Calculated properties

1. Co₄SrBaC₄ (I422, #97): DFT-r2SCAN formation energy per atom 0.15 eV per atom
2. Sn6Ge5Si (P3m1): MS0 (remark: doubtful: it includes the strain energy of another functional's geometry) formation energy per atom 0.14 eV per atom
3. CoLaMg₂Ba (P4/mmm, #123): DFT-r2SCAN formation energy per atom 0.00 eV per atom
4. RhCa₂ (I4/mcm, #140): PET-OMat-S (machine-learned potential) formation energy per atom -0.34 eV per atom
5. SnCdNaKS₄ (I-4, #82): DFT-r2SCAN formation energy per atom -1.01 eV per atom
6. WTiHf₂C₄ (C2/m, #12): DFT (LDA) (remark: doubtful: it includes the strain energy of another functional's geometry) formation energy per atom -0.76 eV per atom
7. C6Ge3Si5 (R3m): DFT-r2SCAN formation energy per atom 0.45 eV per atom
8. Pt₂HfS₆ (P-31m, #162): rev-vdW-DF2 formation energy per atom -0.81 eV per atom